DFT results

Ti at the Σ5 (310)[001] symmetric tilt grain boundary in fcc Ir, substituting on the most compressed Ir site, one solute atom per 0.94 nm²; r2SCAN (remark: this method missed its lab check); segregation energy from a substitutional site in bulk Ir (negative if bound): -0.24 eV